At the PET-OMAD-S+D3(BJ) (machine-learned potential) level, MgZn<sub>4</sub>S<sub>5</sub> in R3m, #160 shows a softest optical mode frequency at q = 0 (negative if unstable) of 40.94 cm⁻¹, an isotropic average of the lattice thermal conductivity tensor at 300 K of 19.18 W/mK, a phonon thermal conductivity perpendicular to the c-axis at 300 K of 21.49 W/mK, a phonon thermal conductivity along the c-axis at 300 K of 14.54 W/mK and an isotropic average of the lattice thermal conductivity tensor at 300 K in the absence of isotopic disorder of 20.54 W/mK.
According to HSEsol, HfRuCoSi in F-43m, #216 has a softest optical mode frequency at q = 0 (negative if unstable) of 207.2 cm⁻¹.
According to PBEsol, Ga3Al3P2Sb4 in P3m1 (-1.5% uniaxial strain along [11-20]) has a softest optical mode frequency at q = 0 (negative if unstable) of 29.67 cm⁻¹.
At the PET-OMat-S (machine-learned potential) level, Mg<sub>3</sub>Zn<sub>2</sub>HgS<sub>6</sub> in P3m1, #156 shows a softest optical mode frequency at q = 0 (negative if unstable) of 27.17 cm⁻¹.
According to PET-OMAD-S (machine-learned potential), Sc<sub>2</sub>Ni<sub>2</sub>Ge in Immm, #71 (+3% biaxial strain in the (010) plane) has a softest optical mode frequency at q = 0 (negative if unstable) of 99.57 cm⁻¹.
According to HSE06, V<sub>5</sub>Mg in Cmmm, #65 (on the lattice of V5Al) has a softest optical mode frequency at q = 0 (negative if unstable) of 147.2 cm⁻¹.
According to PBEsol, CuAgGe<sub>2</sub>N<sub>2</sub>O<sub>2</sub> in Pm, #6 has a softest optical mode frequency at q = 0 (negative if unstable) of 66.88 cm⁻¹.
At the r2SCAN+rVV10 level, Ga<sub>3</sub>BiSeTe<sub>5</sub> in Cm, #8 shows a softest optical mode frequency at q = 0 (negative if unstable) of 13.09 cm⁻¹.
According to HISS, ScMnCuPt in F-43m, #216 has a softest optical mode frequency at q = 0 (negative if unstable) of 93.82 cm⁻¹.
At the r2SCAN+D3(BJ)-ATM level, Li<sub>2</sub>TiCl<sub>6</sub> in R-3, #148 shows a softest optical mode frequency at q = 0 (negative if unstable) of 97.02 cm⁻¹, a ⟨ε<sub>∞</sub>⟩ of 3.603, a direction-averaged n(0) of 1.898 and a birefringence Δn (n<sub>e</sub> − n<sub>o</sub>) of -0.113.
At the PBEsol level, Nb<sub>2</sub>FePtSn<sub>2</sub> in I-42d, #122 (+3% biaxial strain in the (100) plane, other dimensions held) shows a softest optical mode frequency at q = 0 (negative if unstable) of 83.12 cm⁻¹.
According to vdW-DF2, TiZn<sub>2</sub>Ga in P4/mmm, #123 (on the lattice of VZn2Ga) has a softest optical mode frequency at q = 0 (negative if unstable) of 130.0 cm⁻¹.
At the vdW-DF-C09 level, CdPb<sub>2</sub>Se<sub>3</sub> in P-3m1, #164 shows a softest optical mode frequency at q = 0 (negative if unstable) of 53.28 cm⁻¹.
At the PBEsol level, HfMoPt<sub>4</sub> in Pmmm, #47 shows a softest optical mode frequency at q = 0 (negative if unstable) of 74.91 cm⁻¹.
According to HSE06, chalcopyrite AgInS<sub>2</sub> (-1% uniaxial strain along [100]) has a softest optical mode frequency at q = 0 (negative if unstable) of 38.34 cm⁻¹.
At the PBEsol level, OsIr<sub>7</sub> in Fm-3m, #225 shows a softest optical mode frequency at q = 0 (negative if unstable) of 108.0 cm⁻¹.